Calculated properties

[r2SCAN] W2Co3Si [P63/mmc], (0001) surface: surface energy per unit area = 2.94 J m⁻²
[r2SCAN] (001)-oriented tungsten disilicide surface [Fddd, no. 70]: surface energy per unit area = 1.87 J m⁻²
[r2SCANh] Sr₄PdSe₃ [R-3m, no. 166]: magnetization M = 0.00 μ_B/atom
[r2SCAN+rVV10] La3ScS [P4/nmm]: formation energy per atom = -0.89 eV/atom